First-principles data

1. one Sr atom on suspended single-layer 1H-MoS₂ with two vertically aligned S vacancies, one per face: r2SCAN+rVV10 (remark: not checked against measurements) barrier to pass through the sheet from where it lands 6.99 eV
2. isolated Ir atom on free-standing monolayer 1H-MoS₂ with one Nb-for-Mo substitution: rev-vdW-DF2 on r2SCAN+rVV10 geometries (remark: not checked against measurements; assumes that the spin changes freely) barrier to pass through the sheet from where it lands 2.98 eV
3. one Cu atom on free-standing pristine monolayer 1T-PtS2: rev-vdW-DF2 on r2SCAN+rVV10 geometries (remark: not checked against measurements) barrier to pass through the sheet from where it lands 2.26 eV
4. single Ti atom on free-standing ML 1H-MoS₂ with an in-plane S divacancy, both vacancies in the top face at adjacent sites: RPBE on r2SCAN+rVV10 geometries (remark: not checked against measurements; from below, a trap on the path costs more to leave) barrier to pass through the sheet from where it lands (from above) 3.21 eV, barrier to pass through the sheet from where it lands (from below) 1.21 eV
5. one antimony atom on an unsupported 1T-TiS₂ monolayer with two sulfur vacancies, one on each side, at the closest possible distance: HSE06+rVV10 on r2SCAN+rVV10 geometries (remark: not checked against measurements; the empty opening is metastable) barrier to pass through the sheet from where it lands 1.09 eV
6. Hf adatom on free-standing N-doped monovacancy graphene, with the 3 atoms around the C vacancy replaced by N: r2SCAN+rVV10 (remark: not checked against measurements; assumes that the spin changes freely; leaving the opening costs more) barrier to pass through the sheet from where it lands 1.87 eV
7. one Sn atom on free-standing nanoporous graphene with a pore made by removing one carbon hexagon, its 6 rim atoms replaced by O: r2SCAN+rVV10 (remark: not checked against measurements; the atom falls into the opening, which then holds it; a hop in from further out wasn't calculated) barrier to pass through the sheet from where it lands 0.00 eV
8. one Ni atom on suspended single-layer 1H-WSe₂ with two vertically aligned Se vacancies, one per face: r2SCAN+rVV10 (remark: not checked against measurements) barrier to pass through the sheet from where it lands 1.93 eV
9. one Li atom on free-standing monolayer 1H-WSe2 with O in place of one Se of the upper face: HSE06+rVV10 on r2SCAN+rVV10 geometries (remark: not checked against measurements) barrier to pass through the sheet from where it lands (from above) 3.83 eV, barrier to pass through the sheet from where it lands (from below) 3.31 eV
10. isolated Al atom on a suspended pristine 1T-TiS₂ monolayer: RPBE on r2SCAN+rVV10 geometries (remark: not checked against measurements; assumes that the spin changes freely) barrier to pass through the sheet from where it lands 1.86 eV, barrier to pass through the sheet from its deepest site 1.90 eV
11. single Na adatom on a free-standing pristine hexagonal SiO₂ bilayer: HSE06+rVV10 on r2SCAN+rVV10 geometries (remark: not checked against measurements) barrier to pass through the sheet from where it lands 0.65 eV
12. one Bi atom on suspended single-layer 1H-WSe₂ with two vertically aligned Se vacancies, one per face: r2SCAN+rVV10 (remark: not checked against measurements) barrier to pass through the sheet from where it lands 3.00 eV
13. one Au atom on free-standing graphene with a divacancy whose 4 rim atoms are replaced by N: r2SCAN+rVV10 (remark: not checked against measurements; the atom falls into the opening, which then holds it; leaving the opening costs more) barrier to pass through the sheet from where it lands 0.00 eV
14. one Li atom on free-standing monolayer 1H-MoS2 with two S vacancies, one in each face and as close as they can be: r2SCAN+rVV10 (remark: not checked against measurements; the path crosses beside the opening) barrier to pass through the sheet from where it lands 4.64 eV
15. single Sb atom on suspended single-layer GaSe with one V_Se in the top face: RPBE on r2SCAN+rVV10 geometries (remark: not checked against measurements; may not be converged) barrier to pass through the sheet from where it lands (from above) 2.97 eV, barrier to pass through the sheet from where it lands (from below) 0.82 eV
16. one Rh atom on free-standing pristine hexagonal bilayer SiO2: rev-vdW-DF2 on r2SCAN+rVV10 geometries (remark: not checked against measurements) barrier to pass through the sheet from where it lands 0.22 eV, barrier to pass through the sheet from its deepest site 0.23 eV
17. isolated Zn atom on a suspended pristine 1T-ZrS₂ monolayer: rev-vdW-DF2 on r2SCAN+rVV10 geometries (remark: not checked against measurements) barrier to pass through the sheet from where it lands 2.49 eV
18. single Nb atom on free-standing graphene with a six-atom vacancy (one ring removed) whose 6 edge atoms are each terminated by one F: rev-vdW-DF2 on r2SCAN+rVV10 geometries (remark: not checked against measurements; a trap on the path costs more to leave) barrier to pass through the sheet from where it lands 0.40 eV
19. one Ta atom on free-standing pristine monolayer 1T-PtS2: RPBE on r2SCAN+rVV10 geometries (remark: not checked against measurements) barrier to pass through the sheet from where it lands 2.65 eV
20. one Ta atom on a free-standing trigonal-prismatic (1H) MoS₂ monolayer with two adjacent S top-bottom pairs missing: RPBE on r2SCAN+rVV10 geometries (remark: not checked against measurements; leaving the opening costs more) barrier to pass through the sheet from where it lands 1.75 eV
21. one B atom on free-standing monolayer h-BN with a divacancy: HSE06-D3(BJ) on r2SCAN+rVV10 geometries (remark: r2SCAN+rVV10 missed the one such barrier measured; only between two bound sites, not for getting free; leaving the opening costs more; changing places with one of the sheet's atoms may be far easier; partly strain, at r2SCAN+rVV10's lattice constant) barrier to pass through the sheet from where it lands 0.01 eV
22. one Mo adatom on free-standing monolayer 1T-PtSe₂ with one Pt vacancy: r2SCAN+rVV10 (remark: not checked against measurements; a trap on the path costs more to leave; leaving the opening costs more) barrier to pass through the sheet from where it lands (from above) 0.29 eV, barrier to pass through the sheet from where it lands (from below) 3.17 eV
23. lone niobium adatom on suspended monolayer 1H-MoS₂ with one oxygen dopant replacing an S atom of the upper face: r2SCAN+rVV10 (remark: not checked against measurements; a trap on the path costs more to leave; from below, a trap on the path costs more to leave; assumes that the spin changes freely) barrier to pass through the sheet from where it lands (from above) 2.53 eV, barrier to pass through the sheet from where it lands (from below) 1.91 eV
24. one Pd atom on suspended single-layer 1H-MoSe₂ with two vertically aligned Se vacancies, one per face: r2SCAN+rVV10 (remark: not checked against measurements) barrier to pass through the sheet from where it lands 2.56 eV